r2SCAN+rVV10 predicts that RbKBa2Br6 in R3 has an electron effective mass of 0.43 m_e.
r²SCAN gives Pr<sub>3</sub>Si<sub>2</sub>S<sub>8</sub>Br in C2/c an electron effective mass of 1.60 m_e.
r2SCAN+U gives Ac2ZnCoO6 in R-3 an electron effective mass of 0.75 m_e.
r²SCAN gives KTlBe<sub>2</sub>F<sub>8</sub> in C2/m an electron effective mass of 1.60 m_e.